Computed values

Crystal & Space group & Theory & Mean Mg on-site force constant [N/m] & Mean Si on-site force constant [N/m] & Mean B on-site force constant [N/m] & Mean C on-site force constant [N/m] \\
\hline
Mg$_3$Si$_9$B$_{36}$C & R3m, #160 & r2SCAN meta-GGA & 31 & 284 & 339 & 483 \\